Q: What does HSE06 give for the (10-10) surface of GdPdSb (P63mc) (11.8 Å film)?
A: The theoretical band gap is 0.0 eV.